Computed values

* 4H-SiC (P63mc), interstitial Rh, 4H polytype, charge +2, spin 1/2, about Cs symmetry, nucleus: Si with 4 C at 1.86 to 1.88 Å, 4.05 Å from the atom with the most spin: DFT-HSE06 (remark: the isotropic part lacks core polarization) isotropic ²⁹Si hyperfine coupling a -56.8 MHz, axial ²⁹Si hyperfine coupling b (A∥ = a + 2b) -7.74 MHz
* Si, interstitial Fe atom adjacent to Au on a lattice site, charge 0, spin 3/2, about Cs symmetry, nucleus: Si with 4 Si at 2.34 to 2.41 Å and 1 Fe at 2.40 Å, 2.4 Å from the atom with the most spin, mean of 2 alike: PBEsol on HSE06 geometries (remark: another electronic state than HSE06's; not a gapped ground state in this method; the isotropic part lacks core polarization) isotropic ²⁹Si hyperfine coupling a 0.68 MHz, axial ²⁹Si hyperfine coupling b (A∥ = a + 2b) 2.03 MHz